| crystal | space group | method | remark | result |
|---|---|---|---|---|
| Ca3PdPt6B2 | No. 166 | r²SCAN | - | permittivity at 633 nm (ε1) -8.7; permittivity at 633 nm (ε2) 17 |
| LaPd7Bi2 | No. 139 | r²SCAN | - | reflectance (450 nm) 52 %; reflectance (550 nm) 53 %; reflectance (633 nm) 54 %; reflectance (650 nm) 53 % |
| NiGaAl | No. 62 | r²SCAN | - | resistivity times mean free path along worst axis 15.9 ×10⁻¹⁶ Ω m² |
| Fe2Ir3Zn | P4/mmm | r²SCAN | - | magnetisation 1.31 T; spin polarisation at Fermi level -14 % |
| Y2Ru3Pd | No. 166 | r²SCAN | - | field gradient Vzz (Pd) -10.6 ×10²¹ V/m²; field gradient's asymmetry (Pd) 0.00; quadrupole coupling size (Pd) 169 MHz; highest NQR line (Pd) 50.6 MHz |
| KNaPaCl6 | No. 163 | r²SCAN+rVV10 | - | quadrupole coupling size (Na) 0.228 MHz; highest NQR line (Na) 0.114 MHz; field gradient Vzz (Cl) 3.03 ×10²¹ V/m²; field gradient's asymmetry (Cl) 0.64; quadrupole coupling size (Cl) 5.99 MHz; highest NQR line (Cl) 3.19 MHz |
| γ-iron(III) oxyhydroxide | No. 36 | r²SCAN+U+rVV10 | - | elastic constant (C11) 245 GPa; elastic constant (C12) 38.3 GPa; elastic constant (C13) 81.8 GPa; elastic constant (C22) 108 GPa; elastic constant (C23) 76.3 GPa; elastic constant (C33) 260 GPa |
| CrAm3N5 | No. 140 | r²SCAN | - | site moments (Cr) 0.51 μB |
| YAuSi | No. 187 | HSE06 | - | theoretical band gap 0.0 eV |
| Tm2Te4SO14 | P-1 | r²SCAN | 4f levels left out | theoretical least direct gap 4.02 eV; theoretical band gap with spin-orbit coupling 3.94 eV; theoretical least direct gap with spin-orbit coupling 3.99 eV |
| palladium monoselenide | No. 135 | r²SCAN | - | electron density of states mass 0.79 m_e; effective density of conduction states at 300 K 1.8e+19 per cm³; distance to the next conduction band 0.00 eV; hole mass 1.6 m_e; hole density of states mass 1.7 m_e; effective density of valence states at 300 K 5.5e+19 per cm³ |
| Mg2IrB6 | Pbam | r²SCAN | - | resistivity times mean free path along worst axis 199 ×10⁻¹⁶ Ω m² |
| Li3PrP2 | No. 164 | r²SCAN | - | electron density of states mass 0.85 m_e; effective density of conduction states at 300 K 2e+19 per cm³; distance to the next conduction band 2.52 eV; hole mass 0.39 m_e; hole density of states mass 0.61 m_e; effective density of valence states at 300 K 1.2e+19 per cm³ |
| Li2MnS2 | No. 72 | r²SCAN | - | energy above hull 65 meV/atom; cohesive energy 3.75 eV/atom; density 2.53 g/cm³ |
| SbN2Se2 | C2/m | r²SCAN+rVV10 | - | electrons per atom (filled shells, Se 4p) 4.3; band centre from the Fermi level (filled shells, Se 4p) -2.73 eV |
| La6Mg23Ir | Fm-3m | r²SCAN | - | mean Bader basin volume (La) 28.8 Å³; mean Bader basin volume (Mg) 24.7 Å³; mean Bader basin volume (Ir) 33.7 Å³ |
| EuAlF6 | No. 225 | r²SCAN | - | distance to the next valence band of its spin 0.00 eV; distance to the valence top of the other spin 1.24 eV |
| LiBaNpF8 | No. 82 | r²SCAN | - | energy above hull 35 meV/atom; cohesive energy 5.03 eV/atom; density 5.12 g/cm³; formation energy with spin-orbit coupling -3.681 eV/atom |
| CaCu8In3 | No. 160 | r²SCAN | - | interband ε2 (0.5 eV) 110; interband ε2 (0.75 eV) 54; interband ε2 (1 eV) 38; interband ε2 (1.25 eV) 26; interband ε2 (1.5 eV) 30; interband ε2 (2 eV) 24 |
| Y3Ni7Ga2 | No. 166 | r²SCAN | - | theoretical band gap 0.0 eV |
| Mg3NiRh2 | No. 65 | r²SCAN | - | field gradient Vzz (Ni) 1.68 ×10²¹ V/m²; field gradient's asymmetry (Ni) 0.25; quadrupole coupling size (Ni) 6.57 MHz; highest NQR line (Ni) 3.32 MHz; field gradient Vzz (Rh) -1.14 ×10²¹ V/m²; field gradient's asymmetry (Rh) 0.21 |
| La2NbO5 | No. 87 | r²SCAN shifted to the HSE06 gap | - | theoretical onset above band gap 0.01 eV; onset of direct absorption at 10 per μm 2.49 eV; direct absorption at 589 nm 0.00 per μm; efficiency of an ideal solar cell 0.5 μm thick by direct absorption 12.7 % |
| KRuF6 | R-3m | r²SCAN | - | bulk over shear modulus 2.20; longitudinal sound speed 3.15 km/s; transverse sound speed 1.68 km/s; mean sound speed 1.87 km/s; Debye temperature 226 K; minimum lattice thermal conductivity 0.60 W/(m K) |
| Ba2CuAgAs2 | No. 187 | r²SCAN+rVV10 | - | distance to the next valence band 0.00 eV |